First-principles data

Ta2Nb2C2TeS in Pmm2, +1% uniaxial strain along [010] | PET-MAD-S 1.6 (machine-learned potential) | atomic volume: 15 A^3/atom
LuYAl2O6 in Fm-3m | PBE | atomic volume: 10 A^3/atom
S2Se3Sn5 in R-3m | r2SCAN | atomic volume: 26 A^3/atom
CsRbSnI6 (cesium rubidium tin iodide) in P42/mmc | PBEsol | atomic volume: 42 A^3/atom
Zn4InScO7 in P63/mmc | CHGNet 0.3.0 (machine-learned potential) | atomic volume: 13 A^3/atom
KCoZr2F11 (potassium cobalt zirconium fluoride) in C2/m | PBE+U | atomic volume: 16 A^3/atom
GePt4Si3 in Pm | SevenNet-0 (machine-learned potential) | atomic volume: 16 A^3/atom
GeHfO8Ti2 in P422 | PBE | atomic volume: 10 A^3/atom